First-principles data

chalcopyrite AlAgS$_{2}$ [I$\bar{4}$2d], Pt on the Al site, 1/10 substitution | WC (remark: doubtful: it includes the strain energy of another functional's geometry) | energy of substitution 4.3 eV
CuLaS$_{2}$ [R$\bar{3}$m] | HSE | median optical transition energy E$_{med}$ 6.606 eV
Zn$_{2}$NiCo [Fm$\bar{3}$m], Li on the Ni site, 1/8 substitution | GAM | DOS within ~0.4 eV of E$_{F}$ 0.805 states/eV per atom
La3Pt2Si4 [C2/m], neutral Pt-on-Si antisite (next to 2 Pt and 1 Si), 27-atom cell, from the pure elements | r²SCAN | formation energy E$_{f}$ 0.1 eV
Ti$_{2}$HfSb [Cmcm], (001) face, slab thickness = 5.9 Å | HSE (remark: doubtful: it includes the strain energy of another functional's geometry) | E$_{surf}$ 2.0 J m⁻²
Cu$_{2}$La [I4$_{1}$/amd], (110) face, slab thickness = 12.7 Å | r²SCAN | E$_{surf}$ 1.0 J m⁻²
Al$_{2}$Ca$_{3}$Si$_{2}$ [Immm], (100) face, slab thickness = 10.2 Å | HSE12 | calculated energy gap 0.0 eV
SnO2 [Fd-3m], (001) surface, 8.9 Å film | r²SCAN | calculated energy gap 1.6 eV; vs observed: SnO2 (phase not stated): band gap 3.5 eV (approximate value, undoped n-type)
Al, (001) slab, approximately 12 Å thick | GGA-PBEsol | DOS within ~0.2 eV of E$_{F}$ 0.438 states/eV per atom
Pd$_{2}$B [Pnnm], (010) face, slab thickness = 12.7 Å | SG4 (remark: doubtful: it includes the strain energy of another functional's geometry) | E$_{surf}$ 1.9 J m⁻²
AlHf$_{3}$N [Cmcm] | DFT-LDA | DOS within ~0.4 eV of E$_{F}$ 0.528 states/eV per atom
Al$_{2}$CaO$_{4}$ [P2$_{1}$/m] | HSE | median optical transition energy E$_{med}$ 14.53 eV
HfSeH2 [R-3m], sheet, 3 layers | r2SCAN+D3(BJ) | calculated E$_{g}$^dir 1.204 eV
NbHf$_{4}$CN$_{4}$ [Cm], neutral Nb-on-Hf antisite (site 4 of 4), 30-atom simulation cell, with respect to the elemental phases | GGA-PBEsol | formation energy E$_{f}$ 1.2 eV
CrCoMgS$_{4}$ [Imma], neutral Cr-on-Co antisite, supercell of 28 atoms | r²SCAN | net spin magnetization integrated over the cell 15 Bohr magnetons | maximum local spin moment 2.768 Bohr magnetons
Rh$_{2}$CaGe$_{2}$ [I4/mmm], (100) face, slab thickness = 8.2 Å | r2SCAN+rVV10 | electron work function 4.2 eV
stannite HgCu$_{2}$SiTe$_{4}$ [I$\bar{4}$2m], Ru on the Si site, 1/5 substitution | B3LYP | calculated maximum bandgap in the neighbourhood of the Fermi energy 1.370 eV | calculated E$_{gap}$ (HOMO-LUMO) 1.370 eV
Co2Ni [I41/amd] | GGA-PBEsol | DOS within ~0.4 eV of E$_{F}$ 1.076 states/eV per atom | spin polarization near E$_{F}$ -63.01 % | Hill-averaged shear modulus G$_{H}$ 122.6 GPa | modulus of elasticity (Hill average) 314.5 GPa | single-crystal elastic constant C11 338.0 GPa | single-crystal elastic constant C12 188.2 GPa
AlGaS$_{3}$, neutral S-site vacancy (next to 3 Al and 1 Ga) in a sheet, supercell of 20 atoms | GGA-PBEsol (remark: doubtful) | EA 4.0 eV
Mg4La2IrCu [Amm2], neutral Ir interstitial, 24-atom cell, from the pure elements | HSE (remark: doubtful: it includes the strain energy of another functional's geometry) | formation energy E$_{f}$ -0.4 eV
GaCu$_{4}$Pt [P$\bar{3}$m1], (11$\bar{2}$0) face, slab thickness = 4.1 Å | GGA-PBEsol (remark: doubtful: the k-mesh, or the interpolation on it, may be too coarse) | DOS within ~0.2 eV of E$_{F}$ 0.523 states/eV per atom
SnHgAg$_{2}$S$_{3}$Te [Cm] | PET-OMAD-S+D3(BJ) (machine-learned potential) | bulk elastic modulus 42 GPa
TiHf$_{3}$N$_{4}$Se$_{2}$ [Cm] | GGA-PBEsol | mixing energy relative to Ti$_{2}$N$_{2}$Se and Hf$_{2}$N$_{2}$Se in the P$\bar{3}$m1 structure 17.92 meV atom⁻¹
Ag4HgGe2S7 [Cc], Pt substituting for Ag (site 4 of 4), 1 in 8 | r²SCAN | length of lattice vector a 17.68 angstrom | lattice parameter b 6.738 angstrom | lattice parameter c 10.50 angstrom | average nearest-neighbor distance at the 4-coordinate dopant site 2.404 angstrom | ΔV/V (per-atom volumes) -1.628 %
Sn5GeSi6N16 [P1] | HSE | ΔH$_{f}$ -0.4 eV/atom
MnCo3B2 [Fmm2], (110) surface, 3.6 Å film | r²SCAN | DOS within ~0.2 eV of E$_{F}$ 0.437 states/eV per atom | spin polarization near E$_{F}$ -27.43 % | maximum local spin moment 3.691 Bohr magnetons
NiAs-type CoSb, (11$\bar{2}$0) face, slab thickness = 3.8 Å | r²SCAN | electron work function 4.6 eV
GaN [P4$_{2}$/mnm], neutral Cu interstitial, 32-atom cell, Ga-rich growth conditions | SOGGA11 (remark: doubtful: it includes the strain energy of another functional's geometry) | formation energy E$_{f}$ 4.2 eV
Ga$_{3}$Ni$_{2}$RhZr$_{3}$ [P$\bar{6}$2m] | GGA-PBEsol | lowest zone-center optical phonon frequency (negative if imaginary) 125.1 cm^-1
Sn$_{4}$Pt [P4/nbm], (001) face, slab thickness = 11.2 Å | BEEF-vdW (remark: doubtful: it includes the strain energy of another functional's geometry) | E$_{surf}$ 0.4 J m⁻²
Mn3Ga2Al2 [C2/m] | HISS | magnetization M 1.5 μB per atom
TaWSi, (010) film, about 9 Å thick ({100} on the underlying tetragonal axes), with Mo for the outermost Ta | r²SCAN | electron work function 4.1 eV